Calculated properties

Crystal, Space group, Case, Method, Remark, Result
polar orthorhombic (Pca21) Hf0.5Zr0.5O2 with Sn on 6.25% of the cation sites and uncompensated vacancies on 3.12% of the O sites, -, "stress-free, one quasi-random Hf15Zr15Sn2O62 cell", HSE06, not checked against measurements, "mean static dielectric constant at fixed strain 23.7; orientationally averaged ε_∞ 4.71; static k value along the long a-axis at fixed strain 21.1; constant-strain static dielectric constant, b-axis component 24.9; static dielectric tensor component ε_33 at fixed strain, with 3 along the polar axis c 25.2"
monoclinic YAl3N4, "Cm, #8", "Hf_{Al}, atomically ordered alloy, substitution at the 2a Wyckoff site, 4 neighbouring N atoms, average site–N distance 1.95 Å", r2SCAN, this charge state isn't settled, "minimum Hf–N interatomic distance in charge state 0 2.05 Å; off-center distance of the Hf dopant, charge state 0 0.17 Å"
amorphous SiO2 with 4.1×10¹⁴ OH/cm², -, "bis(ethylcyclopentadienyl)ruthenium adsorbed on a full inhibitor layer of acetic acid (bound by AcOH + OH* → C2H3O2* + H2O; 3.4 per nm²), less one molecule per cell,, cell footprint 1.45 nm², gas pressure set to 10 Pa", transition-state theory on ωB97M-V//r²SCAN+rVV10, not checked against measurements; one patch of a glass that a learned potential made; the slab has a lower form; with estimated vibrations, "log10 of the equilibrium fractional coverage by the intact molecule at 250 °C, ignoring reactions -7.0"
gaseous CBrI2, -, name: bromodiiodomethyl radical, ωB97M-V//ωB97X-D3(BJ), -, C(2p) character of the hole left by vertical ionisation 49 %; I(5p) character of the hole left by vertical ionisation 32 %; Br(4p) character of the hole left by vertical ionisation 14 %; rms radius of the orbital vacated by ionization without geometry relaxation 2.0 Å
amorphous In-Ga-Zn oxide (In:Ga:Zn = 4:1:1), -, "O atom (bonded to 2 In and 1 Ga; to 3 In and 1 Ga without the defect; 3.66 Å from the defect) at interstitial H (charge -1; as H on metal; nearest metals In at 1.9 Å, In at 2.1 Å, In at 2.9 Å, In at 3.0 Å and Zn at 3.4 Å)", r2SCAN, "such values missed their lab check; a learned potential made the glass; usually not the lowest form at this charge; the sign means little, as η is near 1", C_Q(¹⁷O) 3.51 MHz; η_Q 0.94
Mo(N(CH3)2)3 adsorbed on Mo(110), -, -, optB88-vdW//rev-vdW-DF2, the same calculation in rev-vdW-DF2 missed its lab check, "formation energy relative to Mo(s), CH4(g), NH3(g) and H2(g) 2.79 eV"
gas-phase dissociative ionization e⁻ + Ni(CO)(PMe3) → Ni(CO) + PMe3⁺ + 2 e⁻, -, -, ωB97M-V//ωB97X-D3(BJ), not checked against measurements, thermodynamic threshold (T = 0 K) 9.60 eV
[Ti(C5H8NO2)(OH)3(H2O)] dissolved in water, -, "distorted octahedral, singlet, ligand bound by 1 amine N and 1 carboxyl O; ligand, in any protonation state: L-prolinate", ωB97M-V/SMD//B3LYP-D4 with no outer waters, -, E_HOMO -10.157 eV; E_LUMO (possibly a diffuse state) 0.606 eV; solvation energy from a continuum solvent model -167.5 kJ/mol; μ 13.46 D
amorphous HfO2 between W(110) electrodes with 6.2 more O per nm², -, W atom (bonded to 1 O at 2.10 Å and 9 W at 2.57 to 3.15 Å; in the electrode's outer plane) in a stack, r²SCAN ΔSCF, "atoms' shifts narrowly missed their lab check; one small model of the interface; the stack has a lower, rebuilt form", "W 4f7/2 BE (vs. E_F, calibrated to one measured line) 30.80 eV; ΔE_B(W 4f) relative to the mean line inside the electrode -0.28 eV"
amorphous InGaZnO4 with a low mass density of 4.75 g cm⁻³, -, "In atom (neighbours O at 2.07, 2.10, 2.11, 2.12 and 2.24 Å; nearest metal Ga at 2.84 Å; 5.09 Å from the defect) at an O vacancy (charge +1; the missing O was bonded to 1 In and 2 Ga; nearest metals In at 1.8 Å, Ga at 1.8 Å, Ga at 2.8 Å, Ga at 3.2 Å and Zn at 3.6 Å)", r2SCAN, not checked against measurements; a learned potential made the glass; this method's Ga and In couplings were 30 to 70% too small in two measured radicals; the isotropic part lacks core polarization; this form is never the stable one in HSE06, A_iso(¹¹⁵In) 225 MHz; ¹¹⁵In HFCC (smallest-magnitude principal component) 219 MHz; intermediate-magnitude principal value of the ¹¹⁵In hyperfine tensor 219 MHz; principal hyperfine parameter A_ii of ¹¹⁵In (largest in magnitude) 237 MHz
cubic C, "Fd-3m, #227", "C knock-on, 4-fold coordinated by C, 184 atoms in the cell, 0 K, knock-on direction ≈3° from [111] and 3° from an outward bond vector, C atom 1.5 Å ahead and 0.1 Å off that line", r²SCAN molecular dynamics, "not checked against measurements; run without spin, though a magnetic state lies lower", total formation energy of the relaxed defects left by a recoil of 35.7 eV 16.63 eV
a free-standing (101) film of 7 cation layers cut from rutile (P42/mnm) GeO2, -, bare, one-shot HSE06 on r²SCAN+rVV10 orbitals and geometries, not checked against measurements; the k-mesh can miss a band edge, "mean electron affinity χ of the two faces, referenced to the bulk conduction band minimum 4.96 eV"
β-Ga2O3, -, "Vac_{O}, at the O site with 3 Ga neighbors (average distance 1.91 Å), spin moment 1 μB in the +1 charge state and 0 μB in the 0 charge state, with the 0 charge state in a metastable structure", HSE06, one charge is never the lowest (negative U); the host also self-traps holes; such energies were too low in their lab check, vertical emission energy for radiative hole capture at charge state 0 1.40 eV; E_abs for hole photoemission to the valence band from q = +1 (vertical) 3.97 eV
surface-fluorinated α-Al2O3(0001) bearing 15.3 bridge-bonded F per nm², -, surface Al atom (bonded to 3 F and 3 O; 0.8 Å below the surface's top heavy atom; one of 14 alike), PBEsol ΔSCF on r²SCAN+rVV10 geometries, "its lab check passed, but had no case like this; its calibration, in a metal, may not carry over", aluminum 2p3/2 ionisation energy referred to the vacuum level and calibrated against one measured line 81.41 eV
gaseous GaHBr2, -, name: dibromohydridogallium, ωB97M-V//ωB97X-D3(BJ), -, Br(4p) character of the hole left by vertical ionisation 99 %; rms radius of the orbital vacated by ionization without geometry relaxation 2.3 Å
clean Rh(111) surface, -, "F atom (bonded to 3 Rh of the surface) of reacted SF6 (split into F3S (on Rh) and 3 × F (on Rh)), adsorbed at an areal density of 1.01/nm²", RPBE ΔSCF on r²SCAN+rVV10 geometries, not checked against measurements; other products may be lower, "BE(F 1s) + Φ(adsorbate-free surface) − BE(F 1s, F bonded to S in SF6 gas) -6.90 eV"
clean Cu(111) surface, -, "surface Cu atom (bonded to 9 Cu, and to O of the adsorbate; 0.1 Å above the adsorbate-free surface's top heavy atom; one of 4 alike) beside intact adsorbed O2, adsorbed at an areal density of 1.14/nm²", r²SCAN+rVV10, -, shortest Cu–Cu bond length 2.54 Å; maximum Cu–Cu bond length 2.60 Å; distance from surface Cu to the bonded O atom of the adsorbate 2.07 Å
rubidium–palladium neutral-atom pair in isolation, -, lowest electronic state identified, scalar-relativistic r²SCAN, -, E(HOMO) at a distance of 0.3 Å -2.30 eV; E(HOMO) at a distance of 0.35 Å -2.28 eV; E(HOMO) at a distance of 0.4 Å -2.46 eV; E(HOMO) at a distance of 0.45 Å -2.21 eV; E(HOMO) at a distance of 0.5 Å -2.99 eV; E(HOMO) at a distance of 0.6 Å -2.74 eV
organosilicate glass (SiCOH) with two methyl groups to three Si (modelled as Si27C18O45H54), -, "one CO2 molecule, at one cell's lowest site, centred 2.53 Å from the nearest atom of the undisturbed glass, closest contact O to H 2.45 Å", r²SCAN on r²SCAN+rVV10 geometries, not checked against measurements; the glass is a bond-switching model, "E_sol (vs. free gas, < 0 if bound) -0.10 eV"
one Ru atom on free-standing monolayer 1H-TaS2 with one S vacancy in the upper face, -, at its deepest site, rev-vdW-DF2, -, height above the mid-plane of the sheet 0.96 Å; Bader charge of Ru -0.25 e; atomic moment of ruthenium by Hirshfeld analysis 0.00 μ_B; total spin magnetic moment 0 μ_B; d_min(Ru–S) 2.37 Å; d_min(Ru–Ta) 2.49 Å
(0001) surface of β-Si3N4 with NH2 and NH coverages of 6.0 and 6.0 nm⁻², -, "Si atom (in Cl2H2NSi; bonded to N and 2 Cl, and to N of the surface) of the adsorbed product of the step N-SiCl3* + NH3 → N-SiCl2(NH2)* + HCl (earlier: SiCl4 binds at N-H and loses Cl as HCl), adsorbed at an areal density of 0.67/nm²", PBEsol ΔSCF on r²SCAN+rVV10 geometries, not checked against measurements; the product may have lower forms, Si 2p3/2 chemical shift referenced to the silicon atom bonded to 4 Cl in the free SiCl4 molecule -3.73 eV
amorphous In-Ga oxide (In:Ga = 1:1), -, "O atom (bonded to 2 In and 1 Ga; 3.91 Å from the defect) at interstitial H (charge -1; as a hydroxyl; nearest metals Ga at 2.3 Å, In at 2.5 Å, In at 2.8 Å, In at 3.1 Å and In at 3.4 Å)", r2SCAN, "such values missed their lab check; a learned potential made the glass; metals trap two of the electrons, and in HSE06 such forms are almost never as stable as charge +1; includes a lasting rearrangement of the glass", C_Q(¹⁷O) 3.04 MHz; η_Q 0.18
clean RuAl(110) surface, -, "Cl atom (in Cl3Nb; bonded to Nb; Cl-Nb 2.33 Å) of reacted NbCl5 (split into Cl3Nb (on Al and Ru) and 2 × Cl (on Al and Ru)), adsorbed at an areal density of 1.00/nm²", RPBE ΔSCF on r²SCAN+rVV10 geometries, "its lab check passed, but had no case like this; other products may be lower", "Cl 2p3/2 BE (vs. E_F, one-point calibration to experiment) 198.67 eV"
NiAs-type NiBi, P63/mmc, -, r²SCAN + spin-orbit coupling, not checked against measurements, "(ħω_p,a)² 34.2 eV²; squared Drude plasma frequency (ħω_p)² along c 27.6 eV²"